We ran BEEF-vdW on rescaled rev-vdW-DF2 geometries on a substitutional Zr impurity at a lattice site 1.8 Å beneath the (100) surface of Cu (remark: the same calculation in rev-vdW-DF2 missed its lab check on pure metals) and found that its energy to replace one copper atom with zirconium using the elemental solids as reservoirs is 0.21 eV and its impurity segregation energy, E(this site) − E(same site type 5.4 Å deep) is -0.11 eV.